Computed values

Crystal	Symmetry	Functional	Result
Al3BN2As2	P3m1	HSE06	single-crystal elastic constant C33 301.3 GPa; single-crystal elastic constant C44 55.17 GPa; isotropic Poisson ratio (VRH) 0.259; longitudinal acoustic velocity (polycrystalline average) 7.614 km/s; transverse sound velocity v<sub>t</sub> of the polycrystalline aggregate 4.343 km/s; Θ<sub>D</sub> (elastic) 596.6 K
Ga<sub>3</sub>AlN<sub>2</sub>P<sub>2</sub>	R3m	HISS	mean atomic volume 15.3 Å3/atom